First-principles data

With PET-OMAD-S (machine-learned potential), we obtain for HfTi2N in Cmmm a G_VRH of 70.04 GPa, an aggregate Young's modulus Y (VRH) of 178.8 GPa, a Poisson's ratio (Hill) of 0.276, an aggregate compressional wave velocity VP of 5.217 km s⁻¹, a S-wave velocity of the polycrystalline material of 2.900 km s⁻¹ and a θD^el of 395.5 K.

Calculations on cubic GaCo4Nb in F-43m with DFT-r2SCAN yield a density of electronic states g(E) within roughly 0.2 eV on either side of the Fermi level of 1.078 states/eV per atom, a G_VRH of 91.07 GPa, an aggregate Young's modulus Y (VRH) of 242.6 GPa, an elastic constant C11 of 341.1 GPa, an elastic constant C12 of 189.9 GPa and an elastic constant C44 of 103.1 GPa.